Calculated properties

HSE run on NbLa6O12(10-11) surface (R-3), 13.2 Å film finished: work function = 5.69 eV
GGA-PBEsol run on AlCu2Y3(110) surface (P4/mmm), 7.3 Å film finished: work function = 3.45 eV
HSE run on Sr2In3Bi2 (C2/m), (100) surface, 11.2 Å film finished: work function = 3.62 eV
LDA run on WMoGe4 (Cmmm), (010) surface, 4.1 Å film finished: work function = 4.72 eV
r²SCAN run on SnSi3C (Imm2), (010) surface, 5.6 Å film finished: work function = 4.56 eV
r²SCAN run on Sc3SeS2(001) surface (Immm), 16.7 Å film finished: work function = 2.90 eV
r²SCAN run on PbHgEu(10-10) surface (P6_3mc), 17.2 Å film finished: work function = 4.19 eV
GGA-PBEsol run on Co2PdNi2 (I4/mmm), (110) surface, 3.6 Å film finished: work function = 4.98 eV
HSE run on NiPt8(001) surface (I4/mmm), 7.7 Å film finished: work function = 5.49 eV
r²SCAN run on PdMo2Hf3(010) surface (Cmmm), 13.7 Å film finished: work function = 4.50 eV
EV93 run on Zn2ScBa(110) surface (P4/mmm), 10.0 Å film finished: work function = 2.35 eV
r²SCAN run on MgYAl, (10-10) film, about 9 Å thick, with Lu for the outermost Y finished: work function = 3.80 eV
HISS run on Al3Y2Si2(100) surface (C2/m), 19.8 Å film finished: work function = 3.69 eV
r²SCAN run on Y3RhAl3Sn2 (P-62m), (10-10) surface, 18.6 Å film finished: work function = 3.44 eV
GGA-PBEsol run on BaIn (Cmcm), (010) surface, 6.2 Å film finished: work function = 2.08 eV
r²SCAN run on MoTaZr2C4(11-20) surface (R3m), 4.8 Å film finished: work function = 3.60 eV
r2SCAN+rVV10 run on NiHfSi3(100) surface (Cmmm), 7.7 Å film finished: work function = 4.63 eV
BLYP run on B20 nickel monosilicide(001) surface, 6.7 Å film finished: work function = 4.12 eV; vs expt.: NiSi (Pnma): work function = 4.82 eV
r²SCAN run on SrCu2As2, (100) film, about 11 Å thick (on the ordered crystal's own axes) finished: work function = 3.93 eV
HSE12 run on La2PtAl (R3m), (11-20) surface, 6.8 Å film finished: work function = 3.22 eV
GGA-PBEsol run on CoY3Te(010) surface (P2_1/m), 9.7 Å film finished: work function = 3.10 eV
r2SCAN+rVV10 run on FePt3Ni4 (Immm), (010) surface, 3.7 Å film finished: work function = 5.18 eV
BEEF-vdW run on NiPt6Co2(010) surface (Fmmm), 5.6 Å film finished: work function = 5.58 eV
GGA-PBEsol run on Ir3VTi4(100) surface (I4/mmm), 8.7 Å film finished: work function = 4.53 eV
r²SCAN run on Zn2SnSb2(100) surface (I4cm), 4.2 Å film finished: work function = 4.49 eV
r²SCAN run on AlZn2PtY4(11-20) surface (R-3m), 5.0 Å film finished: work function = 3.18 eV
r²SCAN run on NiZrGe(100) surface (P4/nmm), 13.3 Å film finished: work function = 3.98 eV
r²SCAN run on TaRuSi (Pnma), (010) surface, 7.7 Å film finished: work function = 4.71 eV
r2SCAN+D4+SOC run on BaZnGa (Pnma), (010) surface, 7.3 Å film finished: work function = 2.79 eV
HISS run on Al6PdLa2(10-10) surface (P-3m1), 5.2 Å film (remark: doubtful) finished: work function = 2.58 eV
LDA run on Ti5AuIn4 (P4/mmm), (110) surface, 8.3 Å film finished: work function = 4.04 eV
rev-vdW-DF2 run on Nb3Ti3GeSi2(10-10) surface (P-62m), 11.8 Å film finished: work function = 4.32 eV